Computed values

* BeNa2B2O5 (space group C2/c, no. 15), vanadium on the Na site: r2SCAN with HSE06 band edges triple donor level (3+/2+) above E_v 0.47 eV, triple donor level (3+/2+) below E_c 6.29 eV, double donor level (2+/+) above E_v 2.54 eV, double donor level (2+/+) below E_c 4.22 eV, donor level (+/0) above E_v 5.92 eV, donor level (+/0) below E_c 0.84 eV
* AgBiP2Se6 (space group R-3), O on Se's site, site 18f at 0.0 0.37 0.63: HSE06 transition level (0/2−) above E_v 1.91 eV, transition level (0/2−) below E_c 0.14 eV
* TlHgCoCl5 (space group C2/c): r2SCAN+U+rVV10 principal EFG component V_zz at the Hg site -23.4 ×10²¹ V/m², EFG asymmetry parameter η at the Hg site 0.21, Hg quadrupolar coupling constant C_Q (absolute value) 219 MHz, frequency of the uppermost Hg NQR line 110 MHz
* beta-Ca2SiO4 (space group P21/c, no. 14), electron transport: r2SCAN + spin-orbit coupling S (600 K, doping 1e+21 cm⁻³) -23 μV K⁻¹